Computed values

Compound; Space group; System; Method; Remark; Result
Fe5 Mn1 Ni3 Pd3; No. 8; neutral vacant Ni site (Va_Ni) (site 3 of 3), 36-atom cell; DFT (PBEsol); -; "mean radial displacement of the defect's first coordination shell (positive outward) -0.007 Å; maximum change in position of a host atom 0.077 Å"
(0001)-oriented Co1 Fe4 Ga2 surface; No. 166; 11.6 Å film; HSE06 hybrid DFT; -; calculated bandgap energy 0.00 eV
Ca1 P2 Pt7 Sb2; No. 139; neutral vacant P site (Va_P), 24-atom cell, from the pure elements; r2SCAN meta-GGA; -; formation enthalpy 3.01 eV
(010)-oriented B2 Ca1 Ir2 surface; No. 70; 4.6 Å film; r²SCAN+SOC; -; calculated bandgap energy 0.00 eV
Br12 C1 Sc7; No. 146; substitutional S on the Br site (S_Br) (site 3 of 4), 1 in 24; DFT (PBEsol); -; substitution energy 0.32 eV
BaPbTiNbO6; I4/mmm; -; HSE06 hybrid DFT; -; electronic DOS in a window of about ±0.4 eV centered on the Fermi energy 0.186 states/eV per atom
Ni2 Si3 Sn1 Sr2; No. 8; -; r2SCAN meta-GGA; -; avg. distance from Si to its 3 NNs 2.415 Å
Al12 Ni1 Ru1; No. 38; -; r2SCAN meta-GGA; -; "cell length a 8.766 Å; cell length b 7.468 Å; c-axis lattice parameter 6.502 Å"
Bi2 O2 S1; No. 58; -; r2SCAN meta-GGA; -; atomic volume 18.1 Å³ per atom
In3 Mg4 Pt4 Zn1; No. 215; -; HISS; -; atomic volume 20.5 Å³ per atom
Cd2 S3 Se2 Zn3; No. 160; substitutional Al on the Cd site (Al_Cd) (next to 4 S), 25% Al; r²SCAN+D3(BJ); -; calculated occupied-unoccupied gap 0.000 eV
(010)-oriented Cd1 Hg4 S6 Zn1 surface; No. 8; 12.2 Å film; DFT-LDA; -; ionization potential (IP) 5.82 eV
(112̄0)-oriented Ba1 Rh2 Zn1 surface; No. 166; 11.1 Å film; MACE-MPA-0 (machine-learned potential); -; surface energy γ 0.94 J m-2
(0001)-oriented Ag2 Au2 Mg3 surface; No. 166; 6.7 Å film; DFT-LDA; doubtful: it includes the strain energy of another functional's geometry; surface energy γ 1.44 J m-2
Bi1 La1 O9 Sc3 Y1; No. 8; -; DFT (PBEsol); -; formation enthalpy -3.13 eV atom⁻¹
Mn2 N1 Pd1; No. 12; -; DFT (PBEsol); -; "electronic DOS in a window of about ±0.4 eV centered on the Fermi energy 0.695 states/eV per atom; maximum site-projected spin moment 2.533 μB"
Cu6 Pd1; No. 166; substitutional Pt on the Cu site (Pt_Cu) (site 3 of 3), 1 in 24; HSE06 hybrid DFT; -; substitution energy -0.67 eV
Al1 Ba1 Zn2; No. 160; neutral vacant Zn site (Va_Zn) (site 1 of 2), 32-atom cell; WC; -; electronic DOS in a window of about ±0.4 eV centered on the Fermi energy 0.630 states/eV per atom
(110)-oriented Co1 Ta8 surface; No. 139; 6.8 Å film; HISS; -; work function Φ 5.11 eV
monoclinic LaVO₄; -; substitutional S on the O site (S_O) (site 2 of 4), 1 in 16; r2SCAN meta-GGA; -; substitution energy 3.37 eV
(100)-oriented Ba2 Cd2 Cu2 S5 surface; No. 12; 13.2 Å film; DFT (PBEsol); -; ionization potential (IP) 3.80 eV
Al2 Cu1 Mn1 Pt2 Ti2; No. 115; substitutional Ge on the Al site (Ge_Al), 1 in 8; rev-vdW-DF2; -; electronic DOS in a window of about ±0.4 eV centered on the Fermi energy 0.589 states/eV per atom
K2NiF4-type Ca₂SiO₄; No. 139; substitutional Ti on the Ca site (Ti_Ca), 1 in 10; DFT (PBEsol); -; "calculated largest spacing between adjacent energy levels near the Fermi level 3.037 eV; calculated occupied-unoccupied gap 0.000 eV"
(100)-oriented Lu1 Pb2 surface; No. 139; 5.8 Å film; MS0; -; electronic DOS in a window of about ±0.2 eV centered on the Fermi energy 0.950 states/eV per atom
WRu2Si; P4/mmm; (110) surface, 8.1 Å film; HSEsol+SOC; doubtful: it includes the strain energy of another functional's geometry; surface energy γ 3.05 J m-2
LaYBiTe; R3m; (11-20) surface, 4.5 Å film; DFT (PBEsol); -; surface energy γ 0.82 J m-2
La3 O6 Sc1; No. 38; neutral vacant La site (Va_La) (site 2 of 2), 30-atom cell, from the pure elements; r2SCAN meta-GGA; -; formation enthalpy 13.64 eV
(101̄0)-oriented Fe2 Mg1 surface; No. 194; 12.4 Å film; HSE06 hybrid DFT; doubtful: the cells may be in different spin or electronic states, so their differences needn't come from the stated change; work function Φ 3.67 eV
Ca1 Ge2 Ru2 Sr1; No. 99; -; N12; -; electronic DOS in a window of about ±0.4 eV centered on the Fermi energy 0.507 states/eV per atom
Ba1 Mg1 Na2 O8 P2; No. 147; substitutional S on the O site (S_O) (5-fold site), 1 in 24; TM; doubtful: it includes the strain energy of another functional's geometry; substitution energy 3.20 eV
F6 Fe1 La1; No. 225; -; MACE-MPA-0 (machine-learned potential); -; atomic volume 20.0 Å³ per atom
(110)-oriented C2 Hf4 N3 Nb1 surface; No. 107; 9.0 Å film; HSE06 hybrid DFT; -; work function Φ 2.41 eV